First-principles data

* Sn3Si11 [R3m]: HSE06 hybrid DFT calculated smallest direct gap 0.809 eV, hole mass (harmonic mean over directions) 0.188 m_e
* La3CuSnSe7 [P63], uniaxial strain ε = -3% along [11-20]: RS-DDH calculated smallest direct gap 2.070 eV
* Sc2InY2N5 [C2/m]: DFT (PBEsol) calculated smallest direct gap 1.220 eV
* YAgHfS4 [Imma]: HISS calculated smallest direct gap 2.096 eV
* SnSi7 [R3m], under biaxial strain of -3% in the (0001) plane, other dimensions fixed: revM06 calculated smallest direct gap 2.444 eV
* K3H2F [Immm], under 1.5 GPa pressure: DD-PBE0 calculated smallest direct gap 7.271 eV
* ScAl2GaN4 [Pmm2]: r2SCANh calculated smallest direct gap 3.800 eV
* CaZnP [C2/m], +3% strain along the [010] axis, no transverse cell relaxation: HSE12s calculated smallest direct gap 1.211 eV, energy relative to the unstrained cell 6.184 meV/atom, uniaxial stress, positive in tension 2.931 GPa
* Ga3Al2BP6 [P3m1]: evGW0@r2SCAN calculated smallest direct gap 1.692 eV
* Ge3S5Se [Cm], +3% biaxial strain in the (001) plane, other dimensions held: rSCAN calculated smallest direct gap 0.604 eV
* CdInAlO4 [Imma]: HSE06 hybrid DFT calculated smallest direct gap 3.063 eV
* Ge2N2O [Cmc21]: r2SCAN0+SOC calculated smallest direct gap 5.798 eV
* chalcopyrite-type ZnSnP2, (100) in-plane biaxial strain of +2.4%: DD-r2SCANH+SOC calculated smallest direct gap 1.395 eV; vs lab value: unstrained ZnSnP2 (I-42d): band gap 1.66 eV
* CsKLi2O2 [Cm], same cell size and shape as CsKIn2O2: rVV10 calculated smallest direct gap 0.913 eV
* CdZn3W4O16 [P2], (100) in-plane biaxial strain of +1%: optB88-vdW calculated smallest direct gap 2.970 eV
* Li3SbSe3S [Cm]: HSE06 hybrid DFT calculated smallest direct gap 2.673 eV
* NaBeAs [P4/nmm]: HSE06 hybrid DFT calculated smallest direct gap 2.067 eV
* CsTiO6Br [P312]: HSE06 hybrid DFT calculated smallest direct gap 2.885 eV
* Ga2Al3As5 [Imm2]: HSE06 hybrid DFT calculated smallest direct gap 2.152 eV
* Al2TeSe4 [I4/m], under 1.5 GPa pressure: LDA (VWN) calculated smallest direct gap 1.711 eV
* LiBeP [F-43m]: GW (G₀W₀@HSE06) calculated smallest direct gap 4.090 eV
* CsMgAgS2 [Cmme], +3% biaxial strain in the (010) plane: HISS+SOC calculated smallest direct gap 3.857 eV, energy relative to the unstrained cell 7.214 meV/atom, mean in-plane stress, positive in tension 1.312 GPa
* YScGe2O7 [C2], (001) in-plane biaxial strain of -2.4%: mBEEF calculated smallest direct gap 5.084 eV
* BaCu2HfS4 [I222], +2.4% strain along the [100] axis, no transverse cell relaxation: HSE06 hybrid DFT calculated smallest direct gap 2.538 eV
* MgSeO4 [I-4]: HSE06 hybrid DFT calculated smallest direct gap 6.301 eV
* 3R-WS2 [R3m], uniaxial strain ε = +2.4% along [1-100]: mTASK calculated smallest direct gap 1.915 eV; vs lab value: unstrained WS2 (3R, R3m): smallest direct gap 2.06 eV (77 K, A exciton transition energy, exciton binding not added)
* 3C-SiC [F-43m], +1.5% biaxial strain in the (110) plane, other dimensions held: rSCAN calculated smallest direct gap 4.892 eV; vs lab value: unstrained SiC (cubic, F-43m): smallest direct gap 6.0 eV (300 K)
* LiZnP [P63mc]: B3LYP calculated smallest direct gap 2.470 eV
* NaLi3S2 [P-4m2]: DFT (PBEsol) calculated smallest direct gap 3.347 eV
* MgCd2Zn2O5 [R3m], +1% biaxial strain in the (10-10) plane: DFT (PBEsol) calculated smallest direct gap 0.206 eV
* Sr2SSe [R3m]: r2SCAN meta-GGA calculated smallest direct gap 3.189 eV
* YMoN3 [Ama2], +1.5% biaxial strain in the (010) plane, other dimensions held: GLLB-SC calculated smallest direct gap 2.337 eV